Calculated properties

| formula | space group | method | remark | phonon-limited current spin polarization P, maximized over direction [%] | magnitude of the mean phonon-limited current spin polarization [%] | electrical resistivity due to phonon scattering at 300 K along the least resistive direction [μΩ·cm] |
|---|---|---|---|---|---|---|
| Fe2MnAl intermetallic | I4/mmm | PBEsol | relaxed again into space group I4/mmm | 0.00 | 0.00 | 165.60 |